According to DFT-PBEsol, the (10-10) facet of magnesium cadmium zinc sulfide (MgCd$_{2}$Zn$_{3}$S$_{6}$) (P31m, no. 157) (thickness t = 17.6 Å) has an ionization potential of 6.11 eV.

At the DFT-PBEsol level, NaLiB$_{2}$C$_{2}$ (Pmm2, no. 25) shows a Debye characteristic temperature from elastic data of 1067 K.

According to AM05, a bismuth atom occupying a copper lattice site in chalcopyrite CuBSe$_{2}$ (1/10 substitution) (remark: doubtful: it includes the strain energy of another functional's geometry) has a substitution energy E$_{sub}$ of 3.95 eV.

At the DFT-r2SCAN level, a lead atom occupying a gallium lattice site in LaRhGa intermetallic (P4/nmm, no. 129) (1/8 substitution) shows a density of states within about 0.4 eV of the Fermi energy of 0.680 states/eV per atom.